Computed values

Within RPBE//rev-vdW-DF2, the reaction IrH(PF3)4* → IrH(PF3)3* + PF3* on Ir(111) precovered with 5.0 O per nm² (1.61 nm² cell) (remark: any barrier to entering the layer is left out; the saddle is mainly another motion than the bond's breaking) is found to have a transition-state level on the energy profile, with the gas-phase reactant as zero of 2.47 eV.
the reaction HCOOH* → HCOO* + H* on Mo(110) precovered with 2.3 (EtCp) per nm² (1.75 nm² cell) was studied in r2SCAN+rVV10//rev-vdW-DF2 (remark: the same calculation in rev-vdW-DF2 missed its lab check on clean surfaces' barriers; any barrier to entering the layer is left out), where its transition-state level on the energy profile, with the gas-phase reactant as zero equals -1.29 eV.
Within optB88-vdW//rev-vdW-DF2, the reaction chd* → cyclo[CH$_{2}$CHCHCHCHCH]* + H* on Rh(111) precovered with 3.0 CH$_{2}$CHCH$_{2}$ per nm² (1.01 nm² cell, chd: 1,3-cyclohexadiene) (remark: the same calculation in rev-vdW-DF2 missed its lab check on clean surfaces' barriers; the barrier may be too high, as the path starts above the reactants' lowest state; the layer rearranges into a higher form than its reference, and a lower one may exist; any barrier to entering the layer is left out) is found to have a transition-state level on the energy profile, with the gas-phase reactant as zero of -0.69 eV.
Within RPBE//rev-vdW-DF2, Ru(acac)3* ⟶ Ru(acac)2* + acac* over Ru(10-15) at a precoverage of 5.9 NH nm⁻² (1.69 nm² cell, acac: acetylacetonate) (remark: the layer rearranges into a higher form than its reference, and a lower one may exist; the search may have missed a lower arrangement of the layer) is found to have a transition-state level on the energy profile, with the gas-phase reactant as zero of 2.59 eV.